At the HSE06 level, gallium-site calcium paired with gallium-site manganese in alpha-gallium(III) nitride (charge -1, spin 2, about Cs symmetry, nucleus: Ca with 4 N at 2.22 to 2.26 Å, part of the defect, 3.15 Å from the atom with the most spin) (remark: the isotropic part lacks core polarization) shows an isotropic ⁴³Ca hyperfine coupling a of -0.01 MHz and an axial ⁴³Ca hyperfine coupling b (A∥ = a + 2b) of -0.17 MHz. At the DD-PBE0 on HSE06 geometries level, Ca on Y's site next to Zr on Y's site in cubic Y2O3 (Ia-3) (charge -1, spin 1/2, on the Y site with 6 O at a mean 2.28 Å and the Y site with 6 O at a mean 2.28 Å, about C1 symmetry, nucleus: Ca with 6 O at 2.35 to 2.44 Å, part of the defect, 3.57 Å from the atom with the most spin) (remark: the isotropic part lacks core polarization) shows an isotropic ⁴³Ca hyperfine coupling a of -0.42 MHz and an axial ⁴³Ca hyperfine coupling b (A∥ = a + 2b) of -0.04 MHz. At the PBEsol on HSE06 geometries level, gallium-site beryllium paired with gallium-site calcium in beta-gallium(III) oxide (charge -1, spin 1/2, on the Ga site with 4 O at a mean 1.84 Å and the Ga site with 6 O at a mean 2.00 Å, about C1 symmetry, nucleus: Ca with 6 O at 2.15 to 2.35 Å, part of the defect, 2.33 Å from the atom with the most spin) (remark: the isotropic part lacks core polarization) shows an isotropic ⁴³Ca hyperfine coupling a of 1.83 MHz and an axial ⁴³Ca hyperfine coupling b (A∥ = a + 2b) of -0.38 MHz.